Computed values

α-NiMoO4 / derived from Berry phases for the Born charges (r2SCAN+U) / maximum principal value of the molybdenum Born effective charge tensor 6.32 e
LiMo2O4 (Imma, #74) / derived from Berry phases for the Born charges (r2SCAN+U) / maximum principal value of the molybdenum Born effective charge tensor 8.22 e